With r²SCAN+rVV10 with HSE06 band edges, we obtain for a Cd-on-Zn antisite in Cd2ZnSe2S (Cmc2_1) (at the defect's most favorable μ limit) a defect formation energy at mid-gap of 0.01 eV.

Calculations on the O vacancy in Ge(SO3)2 (P2_1/c) (Wyckoff 4e, fractional coordinates (0.28, 0.17, 0.97), defect formation energy minimized over allowed chemical potentials) with r²SCAN with HSE06 band edges yield a defect formation energy at mid-gap of 1.85 eV.

With r²SCAN+rVV10 with HSE06 band edges, we obtain for F on Te's site in CdZn4Te4S (Imm2) (site 4d at 0 0.3 0.3, in the growth that favours it most) a defect formation energy at mid-gap of 1.65 eV.

With r²SCAN with HSE06 band edges, we obtain for interstitial Ge in Mg2GeO4 (Fd-3m) (in the growth that favours it most) (remark: further charges may be stable) a defect formation energy at mid-gap of 4.66 eV.